DFT results

Calculations on the 24 Zn atoms in amorphous InGaZnO4 (cooled at 270 K/ps) (defect-free, quenched sample 6) with DFT (r2SCAN) (remark: not checked against measurements; a learned potential made the glass) yield a one-sigma scatter of initial-state 1s BE shifts among Zn atoms of 0.32 eV, a minimum initial-state Zn 1s binding energy shift relative to the mean of -0.74 eV and a most positive initial-state Zn 1s chemical shift from the average binding energy of these zinc atoms of 0.70 eV.